Within DFT-r2SCAN, monoclinic AlAs3Ga5Sb3 (space group No. 8) is found to have a lattice constant a of 13.84 Å, a lattice constant b of 4.176 Å and a lattice constant c of 11.81 Å.